Computed values

When monoclinic Cs4RbF5 in C2/m, monoclinic is calculated with PET-MAD-S 1.6 (machine-learned potential) (remark: without LO-TO splitting), the top zone-centre optical mode is 212 cm-1.